Compound	Space group	System	experiment	Theory	Calculated minimum direct band gap [eV]
trigonal Se1 Te1 Zn2	P3m1, No. 156	under 6 GPa pressure	ZnSe0.5Te0.5 (alloy, F-43m) at ambient pressure: band gap = 2.12 eV	GLLB-SC	1.322
orthorhombic Cd2 Te3 Zn1	Imm2, No. 44	-	-	HSE06@PBE	1.601